Task: estimate the DFT-r2SCAN result for Cu substituting for Sc at the coincidence interface of Al₃Sc(111) with N-terminated TiN(111) (area per solute 0.87 nm², supercell with 1:4 surface cells, rotation angle 0°, in-plane strains in TiN of -3.4% and -3.4%) (remark: not checked against measurements; an idealized interface, with no sites tried inside the TiN; the conductor would break within itself first).
Answer: free-surface segregation energy from a substitutional site in bulk Al3Sc (negative if bound) (solute on the Al3Sc fracture surface) -0.53 eV